Calculated properties

Compound	Space group	System	Functional	Remark	Result
monoclinic hafnium oxide	P21/c	substitutional Pd on the Hf site (Pd_Hf), μ_tot(q = +2) = 2 μB, μ_tot(q = +1) = 1 μB	DD-r2SCAN	the host itself traps this carrier about as well	ε(2+/+) − E_v 0.74 eV; E_c − ε(2+/+) 5.84 eV
4H-silicon carbide	-	substitutional La on the C site (La_C), substitutional site 2b, coordination number 4 with Si ligands, mean bond length at the site 1.88 Å	r2SCAN with HSE06 band edges	less sure for a partly filled d or f shell; a charge may not be stable; an unsure finite-size correction; the host's gap may be too narrow; this method missed its lab check	ε(5+/4+) − E_v 0.24 eV; E_c − ε(5+/4+) 2.90 eV